Computed values

Q: What does r²SCAN+rVV10 give for neutral V<sub>P</sub> (site 1 of 2) in triclinic Ba1 Mn1 O7 P2 (#2) (44 atoms per supercell)?
A: The calculated widest band gap in the vicinity of the Fermi level is 0.770 eV and the calculated electronic gap between occupied and empty levels is 0.770 eV.

Q: What does LDA give for Zr3TiAs4 (P3m1)?
A: The N(E) within ~0.4 eV of E<sub>F</sub> is 0.419 states/eV per atom.

Q: What does r²SCAN give for the (010) orthorhombic Pd4 Pt5 surface (#71) (d<sub>slab</sub> = 4.1 Å)?
A: The mean nearest-neighbour distance is 2.643 Å, the slab thickness between the outermost nuclei is 2.612 Å and the shortest interatomic distance is 2.598 Å.

Task: estimate the HSE06 result for the (11-20) hexagonal Al1 Ba3 N3 surface (#176) (d<sub>slab</sub> = 8.0 Å) (remark: doubtful: it includes the strain energy of another functional's geometry).
Answer: surface energy 0.86 J/m2

Q: What does PBEsol+DMFT give for the (10-10) rhombohedral Ag1 Cr1 Te2 surface (#166) (d<sub>slab</sub> = 5.7 Å)?
A: The largest long-lived d-shell local moment in the paramagnetic state is 4.436 μB and the largest instantaneous d-shell magnetic moment is 4.508 μB.

Task: estimate the PBE0 result for H<sub>O</sub> (site 1 of 3) in orthorhombic Mg3 O8 V2 (#64) (1 of 16 replaced) (remark: doubtful).
Answer: calculated widest band gap in the vicinity of the Fermi level 3.276 eV
Experimentally, undoped Mg3 O8 V2 (Cmce) has an optical gap of 3.85 eV (fundamental absorption boundary, optical absorption).

Q: What does r²SCAN+D3(BJ) give for the (100) surface of In4GaP4As (Imm2) (4.1 Å film)?
A: The IP is 5.33 eV.

Q: What does GGA-PBEsol give for monoclinic Fe5 Mn2 Ni5 (#12) (remark: doubtful)?
A: The mass per unit volume is 8.876 g/cm3, the mean nearest-neighbour distance is 2.448 Å, the cell parameter a is 10.42 Å, the unit cell dimension b is 3.505 Å, the lattice parameter c is 7.808 Å and the conventional unit-cell parameter β is 116.4 degrees.

Task: estimate the r²SCAN result for Zr<sub>Sc</sub> (10-fold site) in monoclinic Pd1 Sc2 Zn5 (#11) (1 of 8 replaced).
Answer: substitutional energy 0.34 eV

Q: What does r²SCAN give for the (010) orthorhombic Cl1 Mn1 S2 Sb1 surface (#62) (d<sub>slab</sub> = 7.5 Å) (remark: not the ground state)?
A: The largest local spin magnetic moment μ<sub>spin</sub> is 4.439 μB.

Q: What does r²SCAN+rVV10 give for W<sub>V</sub> in rhombohedral C4 Mo1 Ti2 V1 (#160) (1 of 4 replaced)?
A: The N(E) within ~0.4 eV of E<sub>F</sub> is 0.339 states/eV per atom.

Q: What does r²SCAN+D3(BJ) give for S<sub>O</sub> (site 2 of 10) in triclinic Nb3 O10 Ta1 (#1) (1 of 20 replaced)?
A: The substitutional energy is 3.74 eV.

Q: What does GGA-PBEsol give for fcc NpH<sub>2</sub> (remark: not the ground state)?
A: The cell parameter a is 5.141 Å.
Experimentally, it has a = 5.348 Å (cubic, 300 K).

Task: estimate the HSE06 result for Co substituting for Ni (5-fold site) in Sr2CuNi3Sb4 (C222) (1 in 9).
Answer: substitutional energy 1.05 eV

Task: estimate the HSEsol result for monoclinic Pt2 S2 Se1 Te1 (#8).
Answer: N(E) within ~0.4 eV of E<sub>F</sub> 0.104 states/eV per atom

Task: estimate the rVV10 result for a sheet of LuOBr (R-3m) (1 layer).
Answer: energy of cleavage 0.30 J/m2

Task: estimate the B1WC result for neutral S<sub>i</sub> in monoclinic Hg2 S3 Se1 Zn2 (#8) (32 atoms per supercell).
Answer: calculated widest band gap in the vicinity of the Fermi level 1.175 eV and calculated electronic gap between occupied and empty levels 1.175 eV

Task: estimate the HSE06 result for the (100) triclinic Cu1 O6 Ta2 surface (#2) (d<sub>slab</sub> = 14.6 Å) (remark: not the ground state).
Answer: largest local spin magnetic moment μ<sub>spin</sub> 0.776 μB

Q: What does GGA-PBEsol give for hexagonal Ga3 Ge2 Y3 Zn1 (#189)?
A: The N(E) within ~0.2 eV of E<sub>F</sub> is 0.341 states/eV per atom, the G<sub>H</sub> is 43.65 GPa, the modulus of elasticity (Hill average) is 111.4 GPa, the second-order elastic constant C<sub>11</sub> is 129.5 GPa, the second-order elastic constant C<sub>12</sub> is 58.46 GPa and the second-order elastic constant C<sub>13</sub> is 56.03 GPa.

Task: estimate the GGA-PBEsol result for TaNbC (P3m1).
Answer: heat of formation -0.61 eV/atom

Q: What does GGA-PBEsol give for Sn substituting for Ge in MnIrCoGe (F-43m) (12.5% Sn)?
A: The N(E) within ~0.4 eV of E<sub>F</sub> is 0.399 states/eV per atom, the total spin magnetic moment of the cell is 40 μB and the largest local spin magnetic moment μ<sub>spin</sub> is 3.342 μB.

Task: estimate the HISS result for the (100) tetragonal In1 Mg2 Na1 Se4 surface (#121) (d<sub>slab</sub> = 12.5 Å).
Answer: conduction band minimum below the vacuum level 4.01 eV

Q: What does PET-OMat-S (machine-learned potential) give for Hf substituting for Ta in AlB2-type TaB2 (P6/mmm) (1 in 8)?
A: The substitutional energy is -1.29 eV.

Q: What does HSE06 give for In<sub>Tl</sub> in orthorhombic O4 P1 Tl1 (#63) (1 of 6 replaced) (remark: doubtful: it includes the strain energy of another functional's geometry)?
A: The substitutional energy is -2.82 eV.

Q: What does SCAN+rVV10 give for Bi substituting for Sn in NbSnS2Se2 (P-3m1) (1 in 4)?
A: The N(E) within ~0.4 eV of E<sub>F</sub> is 0.370 states/eV per atom.

Task: estimate the GGA-PBEsol result for N substituting for O (site 2 of 4) in Sc2ZnO4 (R3m) (1 in 16).
Answer: substitutional energy 5.46 eV

Q: What does HSE06 give for the (10-10) hexagonal Ag1 Al3 Ge2 Sc3 surface (#189) (d<sub>slab</sub> = 17.5 Å)?
A: The workfunction is 3.22 eV.

Task: estimate the r²SCAN+SOC result for WMo5C3 (Cm).
Answer: N(E) within ~0.4 eV of E<sub>F</sub> 0.509 states/eV per atom

Q: What does r²SCAN give for the (100) orthorhombic Bi2 Ca3 H1 Na1 surface (#71) (d<sub>slab</sub> = 11.5 Å)?
A: The surface energy is 0.93 J/m2.

Q: What does LDA give for the (100) orthorhombic La1 Se2 surface (#71) (d<sub>slab</sub> = 8.6 Å) (remark: doubtful: it includes the strain energy of another functional's geometry)?
A: The surface energy is 0.75 J/m2.

Q: What does r²SCAN give for a neutral Pb vacancy in Sr4PbO5 (I4) (40-atom cell)?
A: The calculated electronic gap between occupied and empty levels is 1.296 eV.

Q: What does LDA give for the (11-20) rhombohedral As1 B4 P1 Sb2 surface (#160) (d<sub>slab</sub> = 7.0 Å)?
A: The conduction band minimum below the vacuum level is 4.85 eV.